- FeSbTe [P2₁/c], uniaxially strained by +1.5% along [100]: MS2 calculated Eg (direct) 0.585 eV
- Pb₃Mg₂Se₃S₂ [Imm2], uniaxially strained by +0.75% along [100]: DFT-HSE06 calculated bandgap energy 1.22 eV
- Sb2InSn [P4/mmm], -1% biaxial strain in the (001) plane: HISS volume 27.5 Å3/atom
- Sn₂W [Fddd]: DFT-r2SCAN D_calc 11.16 g/cc, nearest-neighbor distance averaged over all atoms 2.828 Å, lattice parameter a 5.528 Å, lattice parameter b 9.577 Å, unit-cell parameter c 18.94 Å, ⟨dNN⟩ (W site, 10-fold coordination) 2.860 Å
- AlInO₃ [R3c], (0001) biaxial strain, ε = -0.5%: DFT-r2SCAN volume 10.1 Å3/atom
- Zr3SSe3Te2 [P3m1], +2.4% biaxial strain in the (0001) plane: vdW-DF-cx DOS within ~0.2 eV of EF 0.225 states/eV per atom, strain-induced change in total energy 9.494 meV per atom, average in-plane stress (σxx + σyy)/2 (tensile > 0) 2.533 GPa
- C4H5BrClN3 [P-1]: HSE06+D3 conduction-band effective mass 3.49 m_e
- WNbGe₂Si₂ [C2/m], external pressure of 2.5 GPa: DFT-r2SCAN volume 14.6 Å3/atom
- Y3Tl [Pm-3m]: PET-OMat-S (machine-learned potential) frequency of the lowest Γ-point optical mode (negative values denote imaginary frequencies) 80.78 1/cm
- ZrMn2Cu3 [P4/mmm]: MACE-MPA-0 (machine-learned potential) volume 14.8 Å3/atom
- orthorhombic nickel monogermanide [Pnma]: DFT (LDA) DOS within ~0.2 eV of EF 0.295 states/eV per atom
- CaGeCl₄ [C2/m], constrained to the CaSnCl₄ lattice: DFT-HSE06 calculated Eg (direct) 4.086 eV
- Pt₂ZrSe₄Te₂ [P3m1]: rev-vdW-DF2 DOS within ~0.2 eV of EF 0.248 states/eV per atom
- Ti₂SiBiTe₂ [P4̄m2]: r2SCAN+D3(BJ) DOS within ~0.2 eV of EF 0.441 states/eV per atom, GH 45.05 GPa, VRH Young's modulus 115.8 GPa, stiffness matrix element C11 136.2 GPa, stiffness matrix element C12 82.79 GPa, stiffness matrix element C13 50.11 GPa
- NbW8 [I4/mmm], -3% biaxial strain in the (001) plane: MACE-MPA-0 (machine-learned potential) strain-induced change in total energy 61.13 meV per atom, average in-plane stress (σxx + σyy)/2 (tensile > 0) -20.57 GPa
- ZrSnSe2Te2 [P-3m1], +3% biaxial strain in the (0001) plane: v2-sregTM DOS within ~0.2 eV of EF 0.210 states/eV per atom
- AlGaCo₂Ir₂Hf₂ [P4̄m2], (001) biaxial strain, ε = -1.6%: DFT-PBEsol (remark: doubtful) magnetization M 0.21 μB/atom
- YInSe₂ [Cccm]: WC calculated bandgap energy 0.00 eV
- CePd2Al3In5 [Cm], +1.5% biaxial strain in the (100) plane: HISS DOS within ~0.4 eV of EF 0.204 states/eV per atom, near-EF spin polarization 0.12 %, maximum atom-resolved spin moment 1.016 μB
- NaBe2Zn2P3 [R3m], R3m order with 67% unlike pairs: DFT (LDA) (remark: doubtful: it includes the strain energy of another functional's geometry) configurational energy relative to the ordered R3̄m structure containing 67% unlike pairs -26.12 meV per atom
- strontium fluorosilicate [R3̄]: r2SCANh calculated bandgap energy 9.05 eV
- monoclinic benzene (C₆H₆): mBEEF (remark: doubtful) direction-averaged hole mass mh (harmonic mean) 3.037 m_e
- WZr₂Ge₂ [P4/mbm]: PET-MAD-S 1.6 (machine-learned potential) (remark: without LO-TO splitting) highest Γ-point phonon frequency 281 1/cm
- Pt₃Rb₂S₄ [Fmmm], (001) biaxial strain, ε = -2%: DFT-PBEsol strain-induced change in total energy 5.982 meV per atom, average in-plane stress (σxx + σyy)/2 (tensile > 0) -1.906 GPa
- HfVSb [I4/mmm]: PBEsol+DMFT maximum dynamically screened moment of a d shell in the paramagnetic state 0.239 μB, largest instantaneous d-electron local moment 1.847 μB, quasiparticle mass enhancement 1.228
- Nb₂ZrHfN₄ [P3m1]: PBEsol+DMFT calculated bandgap energy 0.00 eV
- TiHf₂Te₆ [C2/m], +2% biaxial (100) strain at constant perpendicular cell length: rev-vdW-DF2 DOS within ~0.2 eV of EF 0.342 states/eV per atom, strain-induced change in total energy 3.998 meV per atom, average in-plane stress (σxx + σyy)/2 (tensile > 0) 1.094 GPa
- AuSrAs [P6̄m2], (0001) biaxial strain, ε = +2.4%: DFT-PBEsol DOS within ~0.2 eV of EF 0.206 states/eV per atom, ⟨vF⟩ 3.743 10⁵ m/s, strain-induced change in total energy 15.74 meV per atom, average in-plane stress (σxx + σyy)/2 (tensile > 0) 4.170 GPa
- LaY3Co2In2 [Cm], +2% biaxial strain in the (001) plane: WC calculated bandgap energy 0.00 eV
- Au8Ag3 [C2/m]: PET-MAD-S 1.6 (machine-learned potential) volume 17.7 Å3/atom
- In₂ZnNb₃ [P4/mmm], constrained to the Zr₃ZnIn₂ lattice: DFT-PBEsol nearest-neighbor distance averaged over all atoms 2.967 Å, ⟨dNN⟩ (Nb site, 12-fold coordination) 3.054 Å
- HfSnS₂Se₂, sheet: DFT (LDA) (remark: doubtful) electron work function 6.16 eV